4H-SiC (P63mc), Mg on Si's site, 4H polytype, quasi-cubic (k) Si site, charge -2, no free-carrier scattering, averaged over directions
functional: r2SCAN + T-matrix and Boltzmann transport
remark: this method missed its lab check on dopants that give free carriers; the defect's scattering is probably a little low
lattice thermal conductivity at 300 K for a defect concentration of 1 × 10¹⁷ cm⁻³: 428 W/(m·K)
lattice thermal conductivity κ_L (300 K, 1e18 defects/cm³): 425 W/(m·K)
κ_L at 300 K with 1 × 10¹⁹ defects/cm³: 399 W/(m·K)
phonon thermal conductivity at 300 K and a defect density of 1 × 10²⁰ cm⁻³: 298 W/(m·K)
κ_ph (T = 300 K, n_def = 1 × 10²¹ cm⁻³): 156 W/(m·K)